compound; symmetry; system; method; work function [eV]
Y2Mg2Zn15; R-3m; (01-12)-oriented surface; DFT-r2SCAN; 3.97
ordered Sn0.5Ge0.5; R-3m; (02-21)-oriented surface; DFT-r2SCAN; 4.59
BaCu2Zn9; I41/amd; (112) surface; DFT-r2SCAN; 3.63
ScCuSn; F-43m; (100)-oriented surface; DFT-r2SCAN; 3.77
Cu2SbTeSe2; Imm2; (100) surface; DFT-r2SCAN; 4.93
CoNiSi4; P4/mmm; (112)-oriented surface, nonmagnetic calculation; DFT-PBEsol; 5.02
TiTc2Si; Fm-3m; (311)-oriented surface; DFT-r2SCAN; 3.82
SrAg4Au; P-6m2; (11-20)-oriented surface; DFT-r2SCAN; 3.78